* MgAuP (space group P3m1): PBEsol+D3(BJ) density of electronic states g(E) within roughly 0.4 eV on either side of the Fermi level 0.208 states/eV per atom
* CaMg4Sn3 (space group P4/mmm, no. 123): HSE06 density of electronic states g(E) within roughly 0.4 eV on either side of the Fermi level 0.162 states/eV per atom
* Ni6Zn2Ge (space group P-62m, no. 189), neutral V_Ni (13-fold site), 27-site supercell: HSE06 density of electronic states g(E) within roughly 0.4 eV on either side of the Fermi level 0.439 states/eV per atom
* CaMg2Au3 (space group P4/mmm, no. 123): TPSS density of electronic states g(E) within roughly 0.4 eV on either side of the Fermi level 0.370 states/eV per atom